First-principles data

bare, unpassivated (001) surface of the monoclinic polymorph of ZrO₂, O atom (in ClMoO2; bonded to Mo, and to Zr of the surface; O-Mo 1.77 Å, O-surface Zr 2.20 Å) of reacted MoO2Cl2 (split into ClMoO2 (on O and Zr) and Cl (on Zr)), adsorbate coverage of 0.93 per nm² by r2SCAN ΔSCF on r2SCAN+rVV10 geometries (remark: not checked against measurements; the surface is metastable, as it has a lower form; other products may be lower) → O 1s XPS chemical shift referenced to the O atom bonded to Mo in the free MoO₂Cl₂ molecule -2.22 eV, O 1s BE shift, initial-state part (reference: O bonded to Mo in gas-phase MoO₂Cl₂) -0.58 eV, electronic relaxation part of the oxygen 1s XPS shift, referenced to O attached to Mo in MoO₂Cl₂ vapour -1.64 eV
p(2×1)-O/Mo(110) (0.5 ML, threefold hollow), O atom (bonded to C) of intact adsorbed tricarbonyl(1,3-cyclohexadiene)ruthenium, adsorbate coverage of 0.89 per nm² by PBEsol ΔSCF on r2SCAN+rVV10 geometries (remark: not checked against measurements; a bond of the surface opens) → core-level O 1s binding-energy shift (relative to O bonded to C in gaseous Ru(chd)(CO)3, after adding the adsorbate-free surface's work function) -1.29 eV
hydroxylated α-Al₂O₃(1-102) surface with 4.1 terminal and 4.1 bridging OH groups per nm², O atom (bonded to H and C, and to Al of the surface; donating an H bond to O) of intact adsorbed acetic acid, adsorbate coverage of 0.82 per nm² by PBEsol ΔSCF on r2SCAN+rVV10 geometries (remark: not checked against measurements; a bond of the surface opens) → O 1s core-electron binding energy shift (ΔCEBE) relative to the O with bonded neighbours H and C in AcOH vapour -2.47 eV
bare β-Ga₂O₃ (010) surface, O atom (in O2; bonded to O, and to Ga of the surface; accepting an H bond from O; one of 2 alike) of reacted H2O2 (split into O2 (on Ga) and 2 × H (on O)), adsorbate coverage of 0.73 per nm² by PBEsol ΔSCF on r2SCAN+rVV10 geometries (remark: not checked against measurements; the surface is metastable, as it has a lower form; other products may be lower; less sure, as electrons probably drifted into a level that the hole pulls down) → O 1s binding energy shift relative to the O atom bonded to H and O in gas-phase H₂O₂ -3.23 eV
amorphous In-Ga-Zn oxide (In:Ga:Zn = 1:4:1), O atom (neighbours Ga at 1.84 Å (which has 4 O), Ga at 1.89 Å (4 O), Zn at 1.96 Å (4 O)), defect-free, quenched sample 7 by HSE06 ΔSCF on r2SCAN geometries (remark: not checked against measurements; a learned potential made the glass) → ΔBE(O 1s) relative to the O mean in the defect-free film 0.16 eV
monolayer MoS₂ capped with amorphous HfO₂, O atom (bonded to 2 Hf at 1.92 to 1.96 Å with an angle of 137°; 4.7 Å from the defect's centre; 6.5 Å into the amorphous HfO2 from the other interface) at an O vacancy (charge 0; 5.1 Å into the amorphous HfO2 from the interface) in a stack by HSE06 ΔSCF on HSE06+D3(BJ) geometries (remark: atoms' shifts narrowly missed their lab check; one small model of the interface) → O 1s CLS vs. mean BE inside defect-free a-HfO₂ -0.55 eV
Al2O3 on GaN(0001), O atom (bonded to 3 Al at 1.79 to 1.99 Å; 2.6 Å from the defect's centre; 1.6 Å into the amorphous Al2O3 from the interface at the N face (000-1) of GaN) at interstitial H (charge -1; 3.2 Å into the amorphous Al2O3 from the interface at the N face (000-1) of GaN) in a stack by HSE06 ΔSCF (remark: atoms' shifts narrowly missed their lab check; one small model of the interface; the glass has partly ordered; includes a wider rearrangement of the stack) → O 1s CLS vs. mean BE inside defect-free a-Al₂O₃ -0.90 eV
amorphous In-Ga-Zn oxide (In:Ga:Zn = 2:1:3), O atom (neighbours Zn at 1.96 Å (which has 4 O), Ga at 1.99 Å (5 O), Zn at 2.03 Å (4 O), Zn at 2.06 Å (4 O); 3.7 Å from the defect) at interstitial H (charge -1; as H on metal; nearest metals Zn at 1.7 Å, Zn at 1.7 Å, Zn at 2.6 Å, Zn at 2.7 Å and Zn at 3.0 Å) by r2SCAN ΔSCF (remark: not checked against measurements; a learned potential made the glass; usually not the lowest form at this charge; includes a lasting rearrangement of the glass; without the cell's charged background, about 0.2 eV higher per unit of positive charge) → ΔBE(O 1s) relative to the O mean in the defect-free film -0.07 eV
amorphous 5:1:3 indium-gallium-zinc oxide, O atom (of a hydroxyl; neighbours Ga at 1.91 Å (which has 5 O), Zn at 2.00 Å (4 O), Zn at 2.10 Å (5 O); H at 1.102 Å; 1.1 Å from the defect) at interstitial H (charge -1; as a hydroxyl; nearest metals Ga at 2.3 Å, Zn at 2.4 Å, In at 2.7 Å, Zn at 2.8 Å and In at 2.9 Å) by HSE06 ΔSCF on r2SCAN geometries (remark: a learned potential made the glass; it may ionize in a larger cell; metals trap two of the electrons, and in HSE06 such forms are almost never as stable as charge +1; includes a lasting rearrangement of the glass; without the cell's charged background, about 0.2 eV higher per unit of positive charge) → ΔBE(O 1s) relative to the O mean in the defect-free film 0.69 eV
aminated m-HfO₂(001) surface with bridging NH₂ and bridging OH coverages of 3.8 and 3.8 nm⁻², respectively, O atom (bonded to 2 H, and to Hf of the surface; donating an H bond to O) of intact adsorbed H2O, adsorbate coverage of 0.95 per nm² by PBEsol ΔSCF on r2SCAN+rVV10 geometries (remark: not checked against measurements; the surface is metastable, as it has a lower form; at best metastable, as a reacted form is lower) → oxygen 1s core-electron binding energy shift (ΔCEBE) from O bonded to 2 H in gaseous H₂O -1.39 eV
m-HfO₂(001)/a-SiO₂ heterostructure, O atom (bonded to 1 Si at 1.60 Å and 2 Hf at 2.24 to 2.27 Å; 3.6 Å from the defect's centre; at the interface) at interstitial H (charge +1; 3.3 Å into the amorphous SiO2 from the interface) in a stack by HSE06 ΔSCF (remark: atoms' shifts narrowly missed their lab check; one small model of the interface) → O 1s XPS chemical shift from the mean line inside the monoclinic HfO₂ layer of the defect-free stack 1.88 eV
a-Ga-Zn-O (cation ratio Ga:Zn = 1:2), O atom (neighbours Ga at 1.83 Å (which has 4 O), Ga at 1.83 Å (4 O), Zn at 2.00 Å (5 O)), quenched sample no. 4, free of defects by LAK ΔSCF on r2SCAN geometries (remark: not checked against measurements; a learned potential made the glass) → ΔBE(O 1s) relative to the O mean in the defect-free film 0.14 eV
a-Ga-Zn-O (cation ratio Ga:Zn = 2:1), O atom (neighbours Ga at 1.84 Å (which has 4 O), Ga at 1.90 Å (4 O), Ga at 1.90 Å (5 O)), quenched sample no. 7, free of defects by LAK ΔSCF on r2SCAN geometries (remark: not checked against measurements; a learned potential made the glass) → ΔBE(O 1s) relative to the O mean in the defect-free film 0.36 eV
non-crystalline Al₂O₃ layer over a non-crystalline InGaZn₄O₇ underlayer, O atom (bonded to 1 S at 1.59 Å and 2 Al at 1.83 to 2.13 Å; bonded to the added S; 1.7 Å into the amorphous Al2O3 from the interface) at an O vacancy with added S (charge +6; 0.9 Å into the amorphous Al2O3 from the interface) in a stack by r2SCAN ΔSCF on HSE06 geometries (remark: atoms' shifts narrowly missed their lab check; one small model of the interface; includes a wider rearrangement of the stack; an unsure alignment; atoms move off their sites; the passivant doesn't stay bonded at the defect) → O 1s CLS vs. mean BE inside defect-free a-Al₂O₃ 3.01 eV
GaN(0001), with NH2 on three in four of the top Ga atoms and NH3 on the rest, O atom (in C5HF6O2, which has no bond to the surface; bonded to C; accepting an H bond from N; one of 2 alike) of reacted hexafluoroacetylacetone (enol) (split into C5HF6O2 (with no bond to the surface) and H (on N)), coverage 0.95 per nm² by PBEsol ΔSCF on r2SCAN+rVV10 geometries (remark: not checked against measurements; the slab has an unscreened polarization field; other products may be lower) → ΔE_B(O 1s) vs. O bonded to C in gas-phase Hhfac -3.65 eV
non-crystalline Al₂O₃ layer over a non-crystalline In₃GaZn₂O₈ underlayer, O atom (bonded to 2 Al at 1.77 to 1.87 Å and 1 In at 2.16 Å; 2.4 Å from the defect's centre; 0.6 Å into the amorphous Al2O3 from the interface) at an O vacancy (charge 0; 0.4 Å into the amorphous Al2O3 from the interface) in a stack by PBEsol ΔSCF on HSE06 geometries (remark: atoms' shifts narrowly missed their lab check; one small model of the interface) → O 1s CLS vs. mean BE inside defect-free a-Al₂O₃ -0.08 eV, initial-state component of the O 1s binding-energy shift, referenced to the average peak position inside the pristine a-Al₂O₃ 0.70 eV, core-hole relaxation contribution to the O 1s chemical shift vs. the defect-free a-Al₂O₃ interior average -0.78 eV
bixbyite indium oxide, titanium dopant on an indium site complexed with a zinc dopant on an indium site, charge 0, on the In site with 6 O at 2.18 Å and the In site with 6 O at 2.13 to 2.23 Å, atom: O with 1 Ti at 1.86 Å and 2 In at 2.15 to 2.26 Å, 1.9 Å from the defect by PBEsol ΔSCF on r2SCAN geometries (remark: such values missed their lab check) → E_B(O 1s) − E_B(O 1s, perfect crystal) -0.21 eV
amorphous 3:2:1 indium-gallium-zinc oxide, O atom (of a hydroxyl; neighbours Ga at 1.97 Å (which has 5 O), In at 2.22 Å (6 O), In at 2.36 Å (6 O); H at 1.007 Å; 1.01 Å from the defect) at interstitial H (charge -1; as a hydroxyl; nearest metals Ga at 2.4 Å, In at 2.7 Å, Ga at 2.8 Å, Ga at 3.0 Å and Ga at 3.0 Å) by LAK ΔSCF on r2SCAN geometries (remark: a learned potential made the glass; metals trap two of the electrons, and in HSE06 such forms are almost never as stable as charge +1; without the cell's charged background, about 0.2 eV higher per unit of positive charge) → ΔBE(O 1s) relative to the O mean in the defect-free film 1.13 eV
hexagonal La2O3 [P-3m1], Ge on La's site next to N on O's site, charge 0, on the O site with 4 La at 2.37 to 2.45 Å, atom: O with 1 Ge at 1.81 Å and 3 La at 2.57 to 2.71 Å, 1.8 Å from the defect by r2SCAN ΔSCF (remark: such values missed their lab check) → ΔE_B(O 1s) relative to the same site in the perfect lattice 0.83 eV, O 1s core-level binding energy shift relative to the average over O sites in the perfect crystal 0.96 eV, O 1s initial-state CLS vs. the equivalent site in defect-free bulk 0.71 eV, core-hole screening component of the oxygen 1s XPS chemical shift vs. the same crystallographic site in the defect-free crystal 0.12 eV
non-crystalline SiO₂ layer over a non-crystalline InGaZnO₄ underlayer, O atom (bonded to 1 Ga at 1.97 Å and 2 In at 2.10 to 2.11 Å; 2.4 Å from the defect's centre; 1.4 Å into the amorphous InGaZnO4 from the interface) at an O vacancy (charge +2; 2.2 Å into the amorphous InGaZnO4 from the interface) in a stack by r2SCAN ΔSCF on HSE06 geometries (remark: atoms' shifts narrowly missed their lab check; one small model of the interface; includes a wider rearrangement of the stack; an unsure alignment; the defect has rebonded away from its first site) → O 1s BE shift vs. the same atom without the defect 0.51 eV
amorphous SiO2 with 4.1 Si-CH3 per nm², O atom (in a molecule with no bond to the surface; bonded to C and Hf) of intact adsorbed Hf(MeCp)2Me(OMe), coverage 0.69 per nm² by HSE06 ΔSCF on r2SCAN+rVV10 geometries (remark: its lab check passed, but had no case like this; one small patch, and a learned potential made the glass) → oxygen 1s core-electron binding energy shift (ΔCEBE) from the same level in the substrate -1.87 eV
bare Ti(0001) surface, O atom (in C5HF4O2; bonded to C, and to 3 Ti of the surface; one of 2 alike) of reacted hexafluoroacetylacetone (enol) (split into C5HF4O2 (on Ti), 2 × F (on Ti) and H (on Ti)), adsorbate coverage of 0.84 per nm² by RPBE ΔSCF on r2SCAN+rVV10 geometries (remark: not checked against measurements; other products may be lower) → core-level O 1s binding-energy shift (relative to O bonded to C in gaseous Hhfac, after adding the adsorbate-free surface's work function) -1.77 eV
amorphous 3:1:2 indium-gallium-zinc oxide, O atom (of a hydroxyl; neighbours Ga at 1.89 Å (which has 5 O), In at 2.27 Å (5 O); H at 0.973 Å; 0.97 Å from the defect) at interstitial H (charge -1; as a hydroxyl; nearest metals Ga at 2.4 Å, Ga at 2.5 Å, In at 2.6 Å, In at 2.7 Å and Zn at 3.2 Å) by HSE06 ΔSCF on r2SCAN geometries (remark: a learned potential made the glass; it may ionize in a larger cell; metals trap two of the electrons, and in HSE06 such forms are almost never as stable as charge +1; without the cell's charged background, about 0.2 eV higher per unit of positive charge) → ΔBE(O 1s) relative to the O mean in the defect-free film 1.44 eV
non-crystalline HfO₂ layer over a non-crystalline Al₂O₃ underlayer, O atom (bonded to 3 Al at 1.77 to 1.83 Å; 2.4 Å from the defect's centre; 3.8 Å into the amorphous Al2O3 from the interface) at an O vacancy (charge +2; 3.1 Å into the amorphous Al2O3 from the interface) in a stack by HSE06 ΔSCF (remark: atoms' shifts narrowly missed their lab check; one small model of the interface; atoms move off their sites; the defect has rebonded away from its first site) → O 1s CLS vs. mean BE inside defect-free a-Al₂O₃ 1.31 eV